Calculated properties

compound  case  theory  remark  base-10 logarithm of the per-site net rate in s⁻¹ at 150 °C, assuming no competing reactions  base-10 logarithm of the per-site net rate in s⁻¹ at 250 °C, assuming no competing reactions  base-10 logarithm of the per-site net rate in s⁻¹ at 350 °C, assuming no competing reactions  base-10 logarithm of the per-site net rate in s⁻¹ at 450 °C, assuming no competing reactions
non-crystalline SiO<sub>2</sub> with 4.1 surface OH groups per square nanometer  reaction O-H* + SiMe2(C2H4CF3)(NMe2) → O-SiMe2(C2H4CF3)* + HNMe2 (SiMe2(C2H4CF3)(NMe2) = (dimethylamino)dimethyl(3,3,3-trifluoropropyl)silane), 1.45 nm² surface unit cell, gas-phase pressure of 10 Pa  transition-state theory on r2SCAN+rVV10  this method missed its lab check on sticking probabilities; one patch of a glass that a learned potential made; the saddle may be that of another motion; the slab has a lower form  2.3  1.1  0.3  -0.2